[r²SCAN] PtIrWV (Pmmm, no. 47): minimum iridium–platinum bond distance d_min = 2.72 Å, minimum vanadium–tungsten bond distance d_min = 2.72 Å
[r²SCAN] Hf4C2O (C2/m): minimum hafnium–carbon bond distance d_min = 2.24 Å, minimum hafnium–oxygen bond distance d_min = 2.30 Å
[r²SCAN] Ba2AgIn3Ge4 (P-4m2): mean atoms-in-molecules (AIM) basin volume for Ba = 27.9 Å³, mean atoms-in-molecules (AIM) basin volume for Ag = 23.8 Å³, mean atoms-in-molecules (AIM) basin volume for In = 24.2 Å³, mean atoms-in-molecules (AIM) basin volume for Ge = 26.7 Å³
[r²SCAN] Ir₄Rh₄Fe (I4/mmm, no. 139), Ir-193 Moessbauer spectrometry: Ir Mössbauer isomer shift with respect to iridium metal = 0.58 mm/s